{"compound": "bare β-Si3N4(0001)", "system": "surface N atom (bonded to H and 2 Si; 0.3 Å below the adsorbate-free surface's top heavy atom) beside reacted H2O (split into OH (on Si) and H (on N)), coverage 0.67 per nm²", "method": "r²SCAN on r²SCAN+rVV10 geometries", "remark": "the surface is metastable, as it has a lower form; other products may be lower", "ground-state q_Bader(N) [e]": -1.98, "N Bader charge (core-hole state, incl. hole charge) [e]": -1.55}
{"compound": "hydroxyl-covered monoclinic HfO₂(001) with a bridging OH density of 7.6 × 10¹⁴ cm⁻²", "system": "N atom (in C6H16HfN2; bonded to 2 C and Hf) of the adsorbed product of the step O-H* + O-Hf(NEtMe)3* → (O)2Hf(NEtMe)2* + HNEtMe (earlier: Hf(NEtMe)4 binds at O-H and loses NEtMe as HNEtMe), coverage 0.95 per nm²", "method": "r²SCAN on r²SCAN+rVV10 geometries", "remark": "the product may have lower forms", "ground-state q_Bader(N) [e]": -1.29, "N Bader charge (core-hole state, incl. hole charge) [e]": -1.21, "ΔN_Bader of the adsorbate (core-hole state minus ground state, overestimates charge transfer)": 0.23}
{"compound": "pristine p(2×2)-reconstructed Ge(100) with buckled dimers", "system": "N atom (in C9H24HfN3; bonded to 2 C and Hf) of the adsorbed product of the step Hf(NEtMe)4 → Hf(NEtMe)3* + NEtMe*, coverage 0.78 per nm²", "method": "r²SCAN on r²SCAN+rVV10 geometries", "remark": "the product may have lower forms", "ground-state q_Bader(N) [e]": -1.26, "N Bader charge (core-hole state, incl. hole charge) [e]": -1.19, "ΔN_Bader of the adsorbate (core-hole state minus ground state, overestimates charge transfer)": 0.42}
{"compound": "Si2N2O", "space_group": "Cmc21", "system": "F on O's site next to O on N's site, charge 0", "method": "r2SCAN", "net atomic charge from Bader analysis for one N atom 3.2 Å from the center of the defect [e]": -2.31, "net atomic charge from Bader analysis for one N atom 3.3 Å from the center of the defect [e]": -2.29, "net atomic charge from Bader analysis for one O atom 3.4 Å from the center of the defect [e]": -1.64, "net atomic charge from Bader analysis for one N atom 3.6 Å from the center of the defect [e]": -2.30, "net atomic charge from Bader analysis for one Si atom 3.7 Å from the center of the defect [e]": 3.15, "net atomic charge from Bader analysis for one N atom 4.0 Å from the center of the defect [e]": -2.30}
{"compound": "bare AlN(10-10)", "system": "surface N atom (bonded to 3 Al, and to Si of the adsorbate; 0.2 Å above the adsorbate-free surface's top heavy atom) beside reacted SiHMe3 (split into C2H7Si (on Al and N) and CH3 (on Al)), coverage 1.08 per nm²", "method": "r²SCAN on r²SCAN+rVV10 geometries", "remark": "other products may be lower", "ground-state q_Bader(N) [e]": -2.38, "N Bader charge (core-hole state, incl. hole charge) [e]": -1.77}
{"compound": "α-cristobalite SiO₂(101) surface with 4.9 single silanol groups per nm²", "system": "N atom (in C6H15HfN2; bonded to 2 C and Hf; accepting an H bond from O) of the adsorbed product of the step O-Hf(NEtMe)3* → O-Hf(NEtMe)(NMeCHMe)* + HNEtMe (earlier: Hf(NEtMe)4 binds at O-H and loses NEtMe as HNEtMe), coverage 0.61 per nm²", "method": "r²SCAN on r²SCAN+rVV10 geometries", "remark": "the product may have lower forms", "ground-state q_Bader(N) [e]": -1.29, "N Bader charge (core-hole state, incl. hole charge) [e]": -1.20, "ΔN_Bader of the adsorbate (core-hole state minus ground state, overestimates charge transfer)": 0.18}
{"compound": "monoclinic ZrO2", "space_group": "P21/c", "system": "Ge on Zr's site next to N on O's site, charge -1, on the O site with 4 Zr at 2.15 to 2.27 Å, atom: N with 1 Ge at 1.87 Å and 3 Zr at 2.23 to 2.42 Å, part of the defect", "method": "r2SCAN", "N Bader charge q (ground state) [e]": -1.60}
{"compound": "uncovered (111) face of CoSi₂ with a terminal silicon–cobalt–silicon trilayer", "system": "N atom (bonded to N, and to Co of the surface) of intact adsorbed N2, coverage 0.91 per nm²", "method": "r²SCAN on r²SCAN+rVV10 geometries", "ground-state q_Bader(N) [e]": -0.54, "N Bader charge (core-hole state, incl. hole charge) [e]": -0.82, "ΔN_Bader of the adsorbate (core-hole state minus ground state, overestimates charge transfer)": 0.91}
{"compound": "pristine molybdenum (110) substrate", "system": "N atom (bonded to 2 C and Ti, and to Mo of the surface; one of 3 alike) of intact adsorbed Ti(NMe2)4, coverage 0.89 per nm²", "method": "r²SCAN on r²SCAN+rVV10 geometries", "ground-state q_Bader(N) [e]": -1.27, "N Bader charge (core-hole state, incl. hole charge) [e]": -1.22, "ΔN_Bader of the adsorbate (core-hole state minus ground state, overestimates charge transfer)": 0.65, "range of initial-state N 1s core-level shifts among like atoms (max − min) [eV]": 0.14}
{"compound": "0.25 ML O(hcp)/Ru(0001)-(2×2)", "system": "N atom (bonded to 2 C, and to Ru of the surface) of intact adsorbed pyridine, coverage 0.99 per nm²", "method": "r²SCAN on r²SCAN+rVV10 geometries", "ground-state q_Bader(N) [e]": -1.27, "N Bader charge (core-hole state, incl. hole charge) [e]": -1.21, "ΔN_Bader of the adsorbate (core-hole state minus ground state, overestimates charge transfer)": 0.79}
{"compound": "Rh", "space_group": "Fm-3m", "system": "N trapped at a vacancy, N next to 5 Rh", "method": "r2SCAN", "N Bader charge [e]": -0.83, "N Bader volume [Å^3]": 8.1}
{"compound": "clean TiN(100) surface", "system": "surface N atom (bonded to 5 Ti, and to Hf of the adsorbate; 0.2 Å above the adsorbate-free surface's top heavy atom) beside intact adsorbed HfBr4, coverage 0.86 per nm²", "method": "r²SCAN on r²SCAN+rVV10 geometries", "ground-state q_Bader(N) [e]": -1.87, "N Bader charge (core-hole state, incl. hole charge) [e]": -1.55}
{"compound": "bare Co(0001)", "system": "N atom (bonded to 2 C and Si, and to Co of the surface; one of 2 alike) of intact adsorbed SiMe2(NMe2)2, coverage 1.19 per nm²", "method": "r²SCAN on r²SCAN+rVV10 geometries", "remark": "the hole is probably overscreened in this small cell", "N Bader charge (core-hole state, incl. hole charge) [e]": -1.31, "ΔN_Bader of the adsorbate (core-hole state minus ground state, overestimates charge transfer)": 0.44}
{"compound": "TiN(001)/m-ZrO₂(010)/TiN(001) stack with 5.5 extra O atoms per nm²", "system": "N atom (bonded to 5 Ti at 2.01 to 2.24 Å; in the electrode's outer plane) in a stack", "method": "r2SCAN", "remark": "one small model of the interface", "q_Bader(N) in the ground state [e]": -1.63}
{"compound": "c-BN", "system": "hydrogen interstitial defect (Hᵢ), charge +1, atom: N with 1 H at 1.01 Å and 3 B at 1.56 Å, 1.0 Å from the defect", "method": "r2SCAN", "N Bader charge q (ground state) [e]": -1.79, "Δq_Bader(N) relative to the pristine bulk [e]": 0.40}
{"compound": "gaseous N,N'-di-tert-butylacetamidine (HtBu-amd)", "system": "N atom (bonded to 2 C), isolated molecule", "method": "r²SCAN on r²SCAN+rVV10 geometries", "ground-state q_Bader(N) [e]": -1.30, "N Bader charge (core-hole state, incl. hole charge) [e]": -1.18}
{"compound": "wurtzite GaN", "space_group": "P63mc", "system": "B on Ga's site next to Mg on Ga's site, charge -1", "method": "r2SCAN", "net atomic charge from Bader analysis for one N atom 3.5 Å from the center of the defect [e]": -1.72, "mean QTAIM charge q(Ga) of 2 atoms 3.6 Å from the centre of the defect [e]": 1.61, "mean QTAIM charge q(Ga) of 3 atoms 4.1 Å from the centre of the defect [e]": 1.60, "mean QTAIM charge q(Ga) of 2 atoms 4.2 Å from the centre of the defect [e]": 1.61}
{"compound": "alpha-Al₂O₃", "system": "nitrogen-carbon pair (NO–CAl), charge 0, atom: N with 1 C at 1.29 Å and 3 Al at 1.94 to 2.14 Å, part of the defect", "method": "r2SCAN", "N Bader charge q (ground state) [e]": -1.75}
{"compound": "Ru₂Al₃", "space_group": "I4/mmm", "system": "Nᵢ migration, at the highest saddle for diffusion within the (001) plane, N next to 3 Al and 1 Ru", "method": "r2SCAN", "N Bader charge [e]": -2.11, "N Bader volume [Å^3]": 12.2}
{"compound": "CuAl2", "space_group": "I4/mcm", "system": "N trapped at a vacancy of Al, N next to 4 Al", "method": "r2SCAN", "N Bader charge [e]": -2.42, "N Bader volume [Å^3]": 16.1}
{"compound": "bare a-InGaZnO₄", "system": "N atom (in C2H6N; bonded to 2 C, and to Ga of the surface) of reacted ZrCp(NMe2)3 (split into C9H17N2Zr (on O and Zn) and C2H6N (on Ga)), coverage 0.86 per nm²", "method": "r²SCAN on r²SCAN+rVV10 geometries", "remark": "one small patch, and a learned potential made the glass; other products may be lower", "ground-state q_Bader(N) [e]": -1.25, "N Bader charge (core-hole state, incl. hole charge) [e]": -1.18, "ΔN_Bader of the adsorbate (core-hole state minus ground state, overestimates charge transfer)": 0.25}
{"compound": "Si(100)-(2×1), with one NH2 and one H on each dimer, and every NH2 on the same side of the row", "system": "N atom (in C9H24HfN3; bonded to 2 C and Hf; one of 3 alike) of the adsorbed product of the step N-H* + Hf(NEtMe)4 → N-Hf(NEtMe)3* + HNEtMe, coverage 0.85 per nm²", "method": "r²SCAN on r²SCAN+rVV10 geometries", "remark": "the product may have lower forms", "ground-state q_Bader(N) [e]": -1.30, "N Bader charge (core-hole state, incl. hole charge) [e]": -1.20, "ΔN_Bader of the adsorbate (core-hole state minus ground state, overestimates charge transfer)": 0.15, "range of initial-state N 1s core-level shifts among like atoms (max − min) [eV]": 0.27}
{"compound": "pristine iridium (111) substrate", "system": "N atom (in C6H14NSi; bonded to 2 C and Si) of reacted SiH3(NiPr2) (split into C6H14NSi (on Ir) and 3 × H (on Ir)), coverage 0.98 per nm²", "method": "r²SCAN on r²SCAN+rVV10 geometries", "remark": "other products may be lower", "ground-state q_Bader(N) [e]": -1.58, "N Bader charge (core-hole state, incl. hole charge) [e]": -1.35, "ΔN_Bader of the adsorbate (core-hole state minus ground state, overestimates charge transfer)": 0.72}
{"compound": "ZnO", "system": "hydrogen-nitrogen pair (Hᵢ–N_O), charge 0, atom: N with 1 H at 1.03 Å and 4 Zn at 2.02 to 2.03 Å, part of the defect", "method": "r2SCAN", "N Bader charge q (ground state) [e]": -1.52}
{"compound": "4H-SiC", "space_group": "P63mc", "system": "Cl on C's site next to N on C's site, 4H polytype, charge 0, on the C site with 4 Si at 1.88 to 1.90 Å, atom: N with 3 Si at 1.74 to 1.78 Å, part of the defect", "method": "r2SCAN", "N Bader charge q (ground state) [e]": -2.27}